DFT results

- Cs2Cl (P4/nmm): vdW-DF3-opt2 net magnetic moment μ 0.00 μ_B/atom
- tetragonal MoB: r²SCAN net magnetic moment μ 0.00 μ_B/atom
- Mn2OsN (P-6m2): OFR2 net magnetic moment μ 0.00 μ_B/atom
- Hg2ZnIn6P7S2 (Imm2): r2SCAN+rVV10 net magnetic moment μ 0.00 μ_B/atom
- RbBaP (P-42_1m): r2SCAN+rVV10 net magnetic moment μ 0.00 μ_B/atom
- SrSc2Se4 (Pnma): r2SCAN+rVV10 net magnetic moment μ 0.00 μ_B/atom
- Cu4B9Se9 (P-1): r²SCAN net magnetic moment μ 0.00 μ_B/atom
- Nb2CuZn3Ga2 (Fmmm): r²SCAN net magnetic moment μ 0.00 μ_B/atom
- HgCd3As2Br2 (P2/m): r2SCAN+rVV10 net magnetic moment μ 0.00 μ_B/atom
- LiBe3Al4B4 (P-43m): r²SCAN net magnetic moment μ 0.00 μ_B/atom
- BaCu14O8 (P3_121): r2SCANh net magnetic moment μ 0.00 μ_B/atom
- Mn3GeAs4 (I-42m): r²SCAN net magnetic moment μ 1.62 μ_B/atom